Q: What does harmonic transition-state theory on rev-vdW-DF2 give for I loss from adsorbed AlI3 to give AlI2* and I* on the Al/Ir termination of IrAl(110) after preadsorption of 7.8 Cl atoms nm⁻² (A = 1.02 nm²) (remark: this method missed its lab check on clean surfaces' barriers; the barrier may be too high, as the path starts above the reactants' lowest state; any barrier to entering the layer is left out; the saddle is mainly another motion than the bond's breaking; may be too fast, as any rise to the separated fragments isn't counted)?
A: The log10 of the reaction probability per collision from the gas (300 °C, if the layer doesn't block it) is -3.7.

Task: estimate the RPBE//r²SCAN+rVV10 result for the reaction H2S → SH* + H* (dissociative adsorption) on clean GaAs(110) (surface supercell of 1.35 nm²) (remark: not checked against measurements).
Answer: adsorption energy before reaction (negative if bound) -0.24 eV and reaction energy (from the separated reactants to the product) -0.32 eV

Q: What does HSE06 ΔSCF on r²SCAN+rVV10 geometries give for a surface Zr atom (bonded to 6 O, and to O of the adsorbate; 1.5 Å below the adsorbate-free surface's top heavy atom) beside intact adsorbed EtCOOH on hydroxylated monoclinic ZrO2 (-111) facet with 4.5 μ-OH groups per nm² (surface coverage 0.75 nm⁻²) (remark: its lab check passed, but had no case like this; at best metastable, as a reacted form is lower; a bond of the surface opens; less sure for a transition metal in a compound)?
A: The core-level Zr 3d5/2 binding-energy shift (relative to the substrate's own line) is 0.11 eV.

Task: estimate the optB88-vdW//rev-vdW-DF2 result for the reaction HCHO* → CH2* + O* on Ru(0001) precovered with 2.9 CH2CHCH2 per nm² (1.02 nm² cell) (remark: the same calculation in rev-vdW-DF2 missed its lab check on clean surfaces' barriers; any barrier to entering the layer is left out).
Answer: energy of the transition state relative to the gas-phase reactant -0.67 eV

Q: What does r²SCAN+rVV10 give for one He atom in amorphous La2O3 (at one cell's lowest site, centred 2.8 Å from the nearest atom of the undisturbed glass, closest contact He to La 2.82 Å) (remark: not checked against measurements; a learned potential made the glass)?
A: The solution energy (from the free gas, negative if bound) is 0.04 eV and the zero-point correction to the solution energy is 0.03 eV.

Q: What does HISS give for an N vacancy near the interface of Si2N2O on Si(001) (1.4 Å into the amorphous Si2N2O from interface 1, at a site bonded to 3 Si) (remark: one site in one model; one charge is only metastable; includes a wider rearrangement of the stack; the same calculation in HSE06 missed its lab check)?
A: The transition level above valence band of Si (+1/-1) is 1.62 eV.

Q: What does r²SCAN+rVV10 give for the band of the antisymmetric stretch of H bonded to Mo and Si (mixed with the symmetric stretch of H bonded to Mo and Si; 2 modes per cell) at the reacting site after the step SiH3(NiPr2) → SiH3* + NiPr2* on uncovered (110) face of molybdenum (simulation cell of 1.1 nm²) (remark: such values missed their lab check in r2SCAN+rVV10; the product may have lower forms)?
A: The harmonic wavenumber (intensity-weighted mean) is 1030 cm-1 and the harmonic wavenumber with D in place of H is 739 cm-1.

Q: What does HSE06 on r²SCAN geometries give for an In atom (bonded to 6 O; 3.85 Å from the defect) at an O vacancy holding two H (charge 0; as two H on metals; the missing O was bonded to 1 In, 1 Ga and 1 Zn; nearest metals Ga at 1.8 Å, Zn at 1.9 Å, In at 2.2 Å, Ga at 3.2 Å and Ga at 3.5 Å) in amorphous indium gallium zinc oxide with an atomic ratio of In:Ga:Zn = 3:2:1 (remark: such values missed their lab check, which had only other elements; a learned potential made the glass)?
A: The quadrupole coupling C_Q of ¹¹⁵In is 168 MHz.

Task: estimate the r²SCAN+rVV10 result for an As dangling bond (backed by one Al, one Ga and one In) near the interface of Al2O3 on As-terminated In0.5Ga0.5As(001) (1.0 Å into the In0.5Ga0.5As from interface 2, the lower As-terminated (001) face of In0.5Ga0.5As against Al2O3, total charge 0, reaction: As• + H2O → As-OH + H) (remark: one path at one site in one model; a route with other bond changes is lower; the released atom ends up bonded, not free; an end point may not be fully relaxed; the climb out of an intermediate well exceeds this barrier; more than one step, with one saddle converged; HSE06 and r2SCAN have different tops; not checked against measurements).
Answer: reverse barrier 0.74 eV

Q: What does ωB97M-V//ωB97X-D3(BJ) give for the gas-phase dissociative electron attachment e⁻ + Zr(NCO)(NMe2)3 → Zr(NMe2)3 + NCO⁻ (remark: not checked against measurements)?
A: The thermochemical threshold energy at 0 K is 1.98 eV.

Q: What does DFT (PBEsol) give for polar orthorhombic (Pca2_1) ZrO2, Sr on 3.12% of cation sites, compensating O vacancies on 1.56% of O sites, uncompensated O vacancies on 3.12% of O sites (stress-free, one Zr31SrO61 SQS, monodomain, 1 = long axis, 3 = polarization direction with fluorite as the nonpolar reference) (remark: not checked against measurements)?
A: The elastic constant C44 is 75 GPa, the elastic constant C55 is 73 GPa and the elastic constant C66 is 102 GPa.

Task: estimate the r²SCAN ΔSCF on r²SCAN+rVV10 geometries result for a C atom (bonded to 3 H and C; C-C 1.52 Å) of intact adsorbed acetylacetone (enol) on beta-Ga2O3 (010) (clean surface) (surface coverage 0.73 nm⁻²) (remark: not checked against measurements; the surface is metastable, as it has a lower form; at best metastable, as a reacted form is lower; a bond of the surface opens).
Answer: core-level C 1s binding-energy shift (relative to C bonded to 3 H and C in gaseous Hacac, 1.49 Å from its heavy neighbour) -1.26 eV, initial-state part of the C 1s shift (relative to C bonded to 3 H and C in gaseous Hacac, 1.49 Å from its heavy neighbour) -0.06 eV and final-state (screening) part of the C 1s shift (relative to C bonded to 3 H and C in gaseous Hacac, 1.49 Å from its heavy neighbour) -1.20 eV

Task: estimate the HSE06 (partly with r²SCAN force constants) + T-matrix and Boltzmann transport result for a Br-for-O substitution in OZn (+1 charge state, excluding phonon scattering by free carriers, isotropic average) (remark: the same calculation in r2SCAN missed its lab check on dopants that give free carriers; the defect's scattering is probably a little low).
Answer: lattice thermal conductivity at 300 K (1e17 defects/cm³) 54.1 W/(m K), lattice thermal conductivity at 300 K (1e18 defects/cm³) 53.5 W/(m K), lattice thermal conductivity at 300 K (1e19 defects/cm³) 48.9 W/(m K), lattice thermal conductivity at 300 K (1e20 defects/cm³) 33.4 W/(m K) and lattice thermal conductivity at 300 K (1e21 defects/cm³) 15.0 W/(m K)

Task: estimate the DFT (PBEsol) result for niobium cluster (n = 4) on a bare theta-phase TaN(0001) substrate with an tantalum-terminated surface (most stable isomer not lying flat on the surface).
Answer: shortest Nb-Nb distance within the cluster 2.37 Å, shortest distance to a surface Ta atom 2.76 Å, net Bader charge on the cluster 0.13 e, net Hirshfeld spin moment on the cluster 0.0 μB and adhesion energy against the free cluster frozen in this shape (positive if bound) 14.29 eV

Q: What does r²SCAN+rVV10 give for SiMe3(NMe2) adsorbed on fluorinated α-Al2O3(0001), with 5.1 terminal F and 5.1 bridging F per nm² (coverage 0.73 per nm², intact) (remark: a bond of the surface opens)?
A: The deformation energy of the surface is 1.94 eV, the deformation energy of the adsorbate is 0.47 eV, the interaction energy of the deformed adsorbate and surface is -4.07 eV and the nonlocal dispersion term of the adsorption energy is -0.57 eV.

Task: estimate the HSE06 hybrid DFT result for Ge-doped tetragonal Hf0.75Zr0.25O2 (P42/nmc) with 6.25% of the cation sites substituted (no applied stress, one SQS realization with cell contents Hf23Zr7Ge2O64) (remark: the same calculation in r2SCAN+rVV10 missed its lab check; the tetragonal cell is distorted, and is tetragonal only on average; the cell is held, and may deform if free).
Answer: mean static permittivity (at fixed strain) 41.9, lowest principal static permittivity (at fixed strain) 18.9, middle principal static permittivity (at fixed strain) 46.0 and highest principal static permittivity (at fixed strain) 60.7

Q: What does rev-vdW-DF2//r²SCAN+rVV10 give for the removal of one surface atom as IrF6(g) on (2×2)-O/Ir(111) (¼ ML, fcc hollow) after adsorption of 15.7 F per nm² (cell area 1.02 nm²) (remark: not checked against measurements; a rebuilt layer, which a real surface needn't reach; an upper bound)?
A: The removal energy (at the easiest site found, with any ligands taken from the surface) is 2.61 eV.

Q: What does r²SCAN+rVV10 give for the band of the Se-H stretch of SeH bonded to Hf (one mode per cell) at the reacting site after the step O-HfCl3* + H2Se → O-HfCl2(SeH)* + HCl (earlier: HfCl4 binds at O-H and loses Cl as HCl) on α-cristobalite SiO2(101) with 4.9 single silanols per nm² (1.6 nm² cell) (remark: such values missed their lab check in r2SCAN+rVV10; the product may have lower forms)?
A: The harmonic wavenumber is 2416 cm-1, the anharmonic wavenumber (Morse estimate) is 2325 cm-1 and the harmonic wavenumber with D in place of H is 1719 cm-1.

Q: What does r2SCAN meta-GGA give for substitutional Rh in Ge (lowest-energy configuration for each charge state)?
A: The isotropic principal value of the elastic dipole (positive if it expands the crystal) (charge +1, Fermi level at the valence band top) is -1.5 eV.

Task: estimate the r2SCAN meta-GGA result for an O atom (bonded to 3 In and 1 Ga; 3.84 Å from the defect) at interstitial H (charge -1; as a hydroxyl; nearest metals In at 2.4 Å, In at 2.6 Å, In at 2.8 Å, In at 2.8 Å and In at 3.5 Å) in amorphous In-Ga oxide (In:Ga = 3:1) (remark: such values missed their lab check; a learned potential made the glass; it may ionize in a larger cell; metals trap two of the electrons, and in HSE06 such forms are almost never as stable as charge +1; includes a lasting rearrangement of the glass).
Answer: quadrupole coupling C_Q of ¹⁷O 2.05 MHz and field-gradient asymmetry η 0.73

Task: estimate the r²SCAN+rVV10 result for the reaction N-H* + Mg(EtCp)2 → N-Mg(EtCp)* + EtCpH (first ligand exchange) on β-Si3N4(0001) with 6.0 NH2 and 6.0 NH per nm² (1.50 nm² cell) (remark: this method missed its lab check on barriers).
Answer: activation barrier (from the adsorbed state) 1.25 eV, transition-state energy (relative to the separated reactants) 0.43 eV and reverse barrier (from the adsorbed products) 0.36 eV

Task: estimate the HSE06 hybrid DFT result for a pair made of an In-for-Hf substitution and an In-for-Hf substitution in m-HfO2 (charge -1, spin 1/2, about C1 symmetry, nucleus: Hf with 7 O at 2.01 to 2.26 Å, 3.65 Å from the atom with the most spin) (remark: this charge is never the stable one; the isotropic part lacks core polarization).
Answer: principal ¹⁷⁷Hf hyperfine value (smallest in size) -1.67 MHz, principal ¹⁷⁷Hf hyperfine value (middle in size) -1.74 MHz and principal ¹⁷⁷Hf hyperfine value (largest in size) -1.80 MHz

Task: estimate the G0W0@ωB97X-D3(BJ)//ωB97X-D3(BJ) result for gaseous HfCl4(C2H4) (name: tetrachloro(ethylene)hafnium) (remark: not checked against measurements).
Answer: binding energy of occupied level 7 (counted from the highest, with levels of like energy grouped) 14.1 eV, binding energy of occupied level 8 (counted from the highest, with levels of like energy grouped) 14.1 eV, binding energy of occupied level 9 (counted from the highest, with levels of like energy grouped) 15.9 eV, binding energy of occupied level 10 (counted from the highest, with levels of like energy grouped) 17.4 eV, binding energy of occupied level 11 (counted from the highest, with levels of like energy grouped) 20.6 eV and binding energy of occupied level 12 (counted from the highest, with levels of like energy grouped) 24.5 eV

Q: What does r²SCAN on r²SCAN+rVV10 geometries give for a C atom (in C11H10Co2O5; bonded to 2 C and 2 Co) of the adsorbed product of the step CCTBA → CO* + C11H10Co2O5* (CCTBA dissociates at its Co-C bond) on bare TiN(100) (coverage 0.86 per nm²) (remark: the product may have lower forms; a charge-transfer final state, so the main line may lie higher)?
A: The Bader charge of C (with the core hole, counting its charge) is -1.24 e and the adsorbate's gain of Bader electrons with the core hole (which overstates the charge transfer) is 0.75.

Q: What does HSE06-D3(BJ)//r²SCAN+rVV10 give for the ligand transfer F* + Ga(NMe2)3 → NMe2* + GaF(NMe2)2, which hands NMe2 to a top Mg atom (originally bonded to 5 F) on MgF2 (110) (cell area 1.58 nm²) (remark: not checked against measurements)?
A: The adsorption energy before reaction (negative if bound) is -2.20 eV, the reaction energy (from the separated reactants to the separated products) is 1.71 eV, the reaction energy (from the separated reactants to the adsorbed products, before desorption) is -0.48 eV and the desorption energy of the gaseous product is 2.19 eV.

Q: What does ωB97M-V without VV10//ωB97X-D3(BJ) give for gaseous Ti(NEt2)4 (name: tetrakis(diethylamido)titanium) (remark: not checked against measurements)?
A: The mean static electronic polarizability is 41.0 Å³.

Task: estimate the HSE06 hybrid DFT result for Ga on Ge's site next to Ga on Ge's site in rutile GeO2 [P42/mnm] (charge 0, spin 1, about Cs symmetry, nucleus: Ga with 6 O at 1.89 to 2.06 Å, part of the defect, 2.06 Å from the atom with the most spin) (remark: the isotropic part lacks core polarization).
Answer: isotropic ⁶⁹Ga hyperfine coupling a -19.1 MHz and axial ⁶⁹Ga hyperfine coupling b (A∥ = a + 2b) 0.18 MHz

Q: What does HSE06 on r²SCAN geometries give for an O atom (bonded to 2 Ga; 3.41 Å from the defect) at interstitial H (charge -1; as a hydroxyl; nearest metals Ga at 2.5 Å, In at 2.7 Å, In at 2.8 Å, In at 3.0 Å and Ga at 3.0 Å) in amorphous indium gallium zinc oxide with an atomic ratio of In:Ga:Zn = 2:3:1 (remark: such values missed their lab check; a learned potential made the glass; it may ionize in a larger cell; metals trap two of the electrons, and in HSE06 such forms are almost never as stable as charge +1)?
A: The quadrupole coupling C_Q of ¹⁷O is -5.95 MHz.

Q: What does r2SCAN meta-GGA give for K diffusion via vacancies in cubic Al3Sc [Pm-3m, cubic] (replacing aluminum, with an aluminum-site vacancy as its partner) (remark: this method missed its lab check)?
A: The activation energy of diffusion at a fixed vacancy concentration is 0.91 eV.

Q: What does optB88-vdW//rev-vdW-DF2 give for the Si2H6* → SiH3SiH2* + H* step on Co/Si-terminated CoSi(100) carrying 0.6 preadsorbed 1,4-diisopropyl-1,4-diazabutadiene (iPr-dad) ligands per nm² (1.56 nm² cell, iPr-dad: 1,4-diisopropyl-1,4-diazabutadiene) (remark: the same calculation in rev-vdW-DF2 missed its lab check on clean surfaces' barriers)?
A: The reverse activation barrier from the separately adsorbed products is 0.92 eV and the energy of the transition state relative to the gas-phase reactant is -1.90 eV.

Task: estimate the RPBE//r²SCAN+rVV10 result for the etch step Br2(g) → Br (on 1 S) + Br (on 2 Zn) (Br2 breaking its Br-Br bond) on bare zinc-blende ZnS(110) (cell area 1.22 nm²) (remark: not checked against measurements).
Answer: adsorption energy before reaction (negative if bound) -0.04 eV and reaction energy (from the separated reactants to the product) 0.36 eV

Q: What does optB88-vdW//rev-vdW-DF2 give for the reaction Rh(CH2CHCH2)(CO)2* → Rh(CH2CHCH2)(CO)* + CO* on Si-terminated MnP-type RhSi(011) (axes b < a < c) precovered with 7.6 I per nm² (A = 1.58 nm²) (remark: the same calculation in rev-vdW-DF2 missed its lab check on clean surfaces' barriers; an adsorbed state may be short-lived)?
A: The activation barrier from the adsorbed reactant is 1.09 eV.